## FeSi-type CoSi(001) surface, d_slab = 4.4 Å
PBE+D2 results
remark: doubtful: it includes the strain energy of another functional's geometry
surface energy: 2.5 J/m2